Calculated properties

Formula  Symmetry  System  Theory  Remark  Result  experiment
AgInSe2  P4/nmm, No. 129  (100) facet, 7.8 Å slab  GGA-PBEsol  -  E_vac − E_VBM 4.97 eV  -
cubic CdTe  F-43m, No. 216  (110) facet, 9.2 Å slab  HSE06@PBE  -  theoretical band-gap energy 2.17 eV  bulk CdTe (cubic, F-43m): band gap 1.45 eV
HfS2  -  isolated sheet  GGA-PBE  -  electron affinity (EA) 5.02 eV  -
K2TlLi3I3Br3  Cm, No. 8  -  GGA-PBEsol  doubtful: the cell and its end members may not have kept one structure  alloy formation enthalpy from the R3m parent compounds TlLiIBr and KLiIBr -1.056 meV/atom  -